First-principles data

Task: estimate the r2SCAN+rVV10 result for triclinic C32H37BrO5 in P1.
Answer: electron density-of-states effective mass 8.7 m₀, 300 K effective density of conduction-band states NC 6.4e+20 cm⁻³, ΔE to next CB 0.05 eV, hole mass 33 m₀, hole density-of-states effective mass 11 m₀ and effective density of states at the valence band edge at 300 K 9.2e+20 cm⁻³

Q: What does DFT-r2SCAN give for LiGeBO4 in I-4?
A: The electron occupation of the 2p subshell per oxygen atom is 5.0 and the centre of gravity of the occupied O 2p states with respect to the top of the valence band is -2.42 eV.

Task: estimate the DFT-r2SCAN result for monoclinic BaReO4F in C2/m.
Answer: calculated band-gap energy 4.4 eV

Q: What does r2SCAN+rVV10 give for monoclinic C12H13NO2 in P21?
A: The Vzz at the N nucleus is -7.85 ×10²¹ V/m², the asymmetry parameter of the electric field gradient at N is 0.18, the magnitude of e²qQ/h at the N site is 3.88 MHz and the highest N NQR frequency is 3.08 MHz.

Task: estimate the DFT-HSE06 result for Cs2Mn3S4 in C222.
Answer: calculated band-gap energy 3.2 eV

Q: What does DFT-r2SCAN give for orthorhombic AcSbO2Se in Cmcm?
A: The mean Bader effective charge QB of Ac is 2.18 e, the mean Bader effective charge QB of Sb is 1.83 e, the mean Bader effective charge QB of O is -1.35 e and the mean Bader effective charge QB of Se is -1.30 e.

Q: What does DFT-r2SCAN give for HfNiCuAl in P-3m1?
A: The density of states at the Fermi level with spin-orbit coupling is 0.43 per eV per atom and the E_coh with spin-orbit coupling is 5.04 eV atom⁻¹.

Q: What does r2SCAN shifted to the HSE06 gap give for orthorhombic RbKPt2O4 in Amm2?
A: The direct absorption onset at α = 10 μm⁻¹ is 1.41 eV and the ideal solar cell efficiency η (thickness L = 0.5 μm, direct absorption) is 33.1 %.

Task: estimate the DFT-r2SCAN result for monoclinic Ho2CoGe2 in C2/m.
Answer: Fermi-level density of states 0.57 per eV per atom

Task: estimate the r2SCAN + SOC result for tetragonal Fe6Ge2C in P4/mmm.
Answer: spin magnetization 0.65 T

Q: What does r2SCAN+rVV10 give for orthorhombic GdTe3 in Cmcm?
A: The normalized first moment of the occupied Te 5p projected density of states about EF is -2.74 eV.

Task: estimate the DFT-r2SCAN result for monoclinic La5NbN6 in C2/m.
Answer: interband ε2 at 0.5 eV 19, interband ε2 at 0.75 eV 9.0, interband ε2 at 1 eV 5.4, interband ε2 at 1.25 eV 3.2, interband ε2 at 1.5 eV 1.9 and interband ε2 at 2 eV 3.0

Q: What does r2SCAN+rVV10 give for trigonal Pt3GeBi5 in P31m?
A: The density of states at the Fermi level with spin-orbit coupling is 0.41 per eV per atom.

Q: What does DFT-r2SCAN give for MnNi2 in Pnma?
A: The volume is 12 Å³/atom.

Q: What does r2SCAN+U give for orthorhombic Ni2FeO2(BO3) in Pbam?
A: The effective density of states at the valence band edge at 300 K is 9e+19 cm⁻³, the VB1–VB2 splitting in the spin channel of the VBM is 0.00 eV and the ΔE to VB top of opposite spin is 0.08 eV.

Task: estimate the DFT-r2SCAN result for tetragonal Mg3Ni4Al in P4/mmm.
Answer: worst-axis ρ0λ 12.2 ×10⁻¹⁶ Ω m²